First-principles data

PBEsol predicts that neutral Ga on the B site (site 2 of 2) in GaAlB2P4 (P3m1, no. 156) (calculated in a cell of 32 atoms) has a mean outward relaxation of the nearest neighbours around the defect of 0.221 Å and a maximum host-atom displacement of 0.367 Å.
PW91 gives the (110) surface of chalcopyrite CuGaSe2 (I-42d) (5.9 Å film) (remark: doubtful: it includes the strain energy of another functional's geometry) a surface energy per unit area of 0.35 J/m^2.
PBE gives a (100)-oriented slab of ruthenium dioxide (t ≈ 11 Å, outermost O atoms replaced with S) an electron work function of 5.43 eV.
r2SCAN+rVV10 gives a (110)-oriented slab of cesium hexabromoplatinate (slab thickness of about 8 Å) an ionization potential (IP) of 6.67 eV.
PBEsol predicts that the (100) facet of TaPO5 (P4/nmm, no. 129) (12.9 Å thick layer) has an electron affinity of 5.15 eV.
LDA (VWN) predicts that Ni3Fe2TiO8 (C2/m, no. 12) (remark: doubtful) has a net magnetic moment μ of 0.29 μB per atom. In the lab, Ni1.5FeTi0.5O4 (alloy, spinel, Fd-3m) shows a saturation moment per atom of 0.207 μB (from measurements above 20 K).
HSE06 predicts that the (11-20) facet of Li2RbH3 (P-3m1, no. 164) (5.0 Å thick layer) (remark: doubtful: the cells may differ in a second way, such as a distortion that only some of them made, so their differences needn't come from the stated change) has an ionization potential (IP) of 4.61 eV.
r2SCAN gives the (10-10) facet of Ta2HfO6 (P-3m1, no. 164) (9.4 Å thick layer) an electronic density of states near the Fermi level (within about 0.2 eV) of 0.407 states/eV per atom.
LDA predicts that the (10-10) facet of Sn2ZnNi (P-3m1, no. 164) (7.2 Å thick layer) has an electronic density of states near the Fermi level (within about 0.2 eV) of 0.653 states/eV per atom.
PBE predicts that a neutral Ti vacancy (14-fold site) in GaTi6BSb (P-6, no. 174) (calculated in a cell of 27 atoms) has a maximum host-atom displacement of 0.140 Å.
PBE+D3(BJ) predicts that HfZrSe2Te2 (P3m1) has an electronic density of states near the Fermi level (within about 0.4 eV) of 0.239 states/eV per atom.
PBE gives a neutral Mg vacancy in MgO (R-3m) (under -2.4% of biaxial strain in the (111) plane, 32-atom cell) (remark: doubtful: the moment doesn't fit the electron count, so bands are partly filled on this k-mesh) a cell spin magnetic moment of 1.723 μB and a largest atomic spin magnetic moment of 0.142 μB.
PBEsol predicts that InGa4P5 (R3m) has a polycrystalline transverse sound velocity of 3.306 km s⁻¹ and a Debye temperature derived from elastic moduli of 395.6 K.
r2SCAN+D3(BJ) gives Si6CN7 (P-3, no. 147) (far configuration) (remark: doubtful) a cell spin magnetic moment of 2 μB.
LDA predicts that the (010) surface of K4HfCS6 (Imm2) (11.3 Å film) has an electron affinity of 3.08 eV.
LDA gives the (101) facet of C16 NiZr2 (I4/mcm, no. 140) (10.2 Å thick layer) (remark: doubtful: it includes the strain energy of another functional's geometry) a surface energy per unit area of 2.06 J/m^2.